{"formula": "GaTbO3", "sg": "Pnma", "xc": "HSE06", "HSE06 differential Raman cross section per unit volume of the most intense peak above 50 cm⁻¹ [10⁻⁹ per cm and steradian]": 17.9, "sum of HSE06 scattering efficiencies of all Raman peaks above 50 cm⁻¹ excluding longitudinal optical phonons [10⁻⁹ per cm and steradian]": 121.8, "integrated intensity of the strongest Raman mode normalized to the total spectral area, calculated with HSE06 [%]": 15, "HSE06 maximum zone-center phonon frequency without the non-analytical term correction [cm-1]": 687}